DFT results

Sn6Au2Pd, (100)-oriented film, about 10 Å thick (on the ordered crystal's own axes), with Pb for the outermost Sn | DFT (r2SCAN) | workfunction: 4.2 eV
tetragonal Ag3AuY2 [P4mm], (110) face, 5.2 Å film | DFT (r2SCAN) | mean NN distance: 2.881 angstrom | slab thickness between the outermost nuclei: 2.853 angstrom | min. internuclear distance: 2.806 angstrom
rhombohedral CuK2Rb3Sb2 [R-3m], Ca atom occupying a Rb lattice site (Ca_Rb) (next to 3 Cu, 4 K, 4 Rb and 3 Sb), 1 in 12 | TM (remark: doubtful: the moment doesn't fit the electron count, so bands are partly filled on this k-mesh) | total spin magnetic moment of the cell: 0.750 μB | maximum spin magnetic moment on a single atom: 0.038 μB
trigonal Si2GeSn [P-3m1], neutral vacancy on the Si sublattice (V_Si) (next to 1 Ge and 3 Sn), 32-atom cell | DFT (PBEsol) | D(E) averaged from about 0.4 eV below to about 0.4 eV above EF: 0.188 states/eV per atom
monoclinic Al5NiCoTi4 [Pm] | hybrid DFT (HSE06) | E_f: -0.4 eV/atom
Rb2PdO2 [Immm], N substituting for O, 1 in 14 | SevenNet-0+D3(BJ) (machine-learned potential) | energy of substitution: 3.4 eV
gadolinium zirconate pyrochlore, P atom occupying an O lattice site (P_O) (next to 4 Gd), 1 in 28 | DFT (r2SCAN) | total spin magnetic moment of the cell: 57 μB | maximum spin magnetic moment on a single atom: 6.921 μB
orthorhombic TaBa2RbO5 [Immm], (100) face, 8.1 Å film | DFT (r2SCAN) | surface energy σ: 0.7 J/m^2
orthorhombic Fe5B2 [Cmmm], (100) face, 7.2 Å film | SevenNet-0 (machine-learned potential) | surface energy σ: 2.3 J/m^2
orthorhombic BiMoO4 [Pnc2], (010) face, 5.4 Å film | r2SCAN+SOC | D(E) averaged from about 0.2 eV below to about 0.2 eV above EF: 0.206 states/eV per atom | maximum spin magnetic moment on a single atom: 0.579 μB | maximum absolute site-resolved orbital moment m_orb: 0.026 μB
orthorhombic magnesium sulfate [Pmn21], neutral vacancy on the O sublattice (V_O) (site 2 of 3), 24-atom cell, from the pure elements | hybrid DFT (HSE06) | formation enthalpy: 2.8 eV
tetragonal Rh2SrAs2 [I4/mmm], (100) face, 6.0 Å film | SevenNet-0 (machine-learned potential) | surface energy σ: 0.9 J/m^2
tetragonal CoCuLaP2 [I-4m2], (100) face, 3.9 Å film | rMS-RPBEl | workfunction: 3.8 eV
chalcopyrite CuBSe2 [I-42d], Ru atom occupying a Cu lattice site (Ru_Cu), 1 in 8 | DFT (PBEsol) (remark: doubtful) | energy of substitution: 2.5 eV
trigonal NaKTeBr6 [P312], (11-20) face, 3.7 Å film | DFT (PBEsol) | workfunction: 6.1 eV
AgMgSr, (100)-oriented film, about 9 Å thick (on the ordered crystal's own axes) | HSE12+SOC | workfunction: 3.0 eV
Pd7GaAs2Te2 [I4/mmm], I substituting for Te, 1 in 4 | r2SCAN+SOC | D(E) averaged from about 0.4 eV below to about 0.4 eV above EF: 0.349 states/eV per atom
trigonal titanium disilicide [P3212], As atom occupying a Ti lattice site (As_Ti), 1 in 9 | mBEEF (remark: doubtful: it includes the strain energy of another functional's geometry) | energy of substitution: 4.0 eV
monoclinic In7Au2Sr3 [C2/m] | DFT (PBEsol) (remark: without LO-TO splitting) | ω_max(Γ): 184 cm^-1
rhombohedral niobium disulfide [R3m], freestanding sheet, 1 layer | vdW-DF2 | cleaving energy: 0.4 J/m^2
cubic Na2KP [Fm-3m], (110) face, 5.1 Å film | DFT (PBEsol) | surface energy σ: 0.3 J/m^2
cubic RuTlCs2F6 [Fm-3m], (110) face, 6.5 Å film | hybrid DFT (HSE06) | maximum spin magnetic moment on a single atom: 0.716 μB
orthorhombic GaRh3 [Pmmn], (100) face, 8.7 Å film | r2SCAN+SOC | workfunction: 4.8 eV
tetragonal PtRhScMg [P-42m] | SCAN | D(E) averaged from about 0.4 eV below to about 0.4 eV above EF: 0.342 states/eV per atom
orthorhombic Fe8Zr2Si3Ge [Amm2] | DFT (PBEsol) | mean atomic volume: 12 Å³ per atom
orthorhombic LiNaH2Se2 [Pnn2] | DFT (PBEsol) | largest normal-mode wavenumber at the simulation cell's Brillouin-zone center: 2298 cm^-1
Rb2LiRhBr6 [P-3m1] | MS1 (remark: doubtful) | hole eff. mass (directional harmonic avg.): 2.853 m₀
Ca2AlCrF10 [P-1] | PBEsol+U (remark: doubtful: it includes the strain energy of another functional's geometry) | energy relative to the composition-weighted average of CaCrF5 and CaAlF5 in their C2/c forms: 2.479 meV per atom
HfWSi, (100) film, about 10 Å thick, with Zr for the outermost Hf | DFT (r2SCAN) | D(E) averaged from about 0.2 eV below to about 0.2 eV above EF: 0.581 states/eV per atom
trigonal Ni3PdGeSi [P3m1], (11-20) face, 5.9 Å film | PET-OMat-S (machine-learned potential) | surface energy σ: 1.4 J/m^2
orthorhombic AlRu2P [Cmcm] | DFT (PBEsol) | E_f: -0.6 eV/atom
tetragonal Zn6NiMn [P4/mmm] | PET-OMat-S (machine-learned potential) | VRH shear modulus G: 43.22 GPa | Hill Young's modulus EH: 103.4 GPa | C11: 139.8 GPa | C12: -2.63 GPa | C13: 40.23 GPa | C33: 77.75 GPa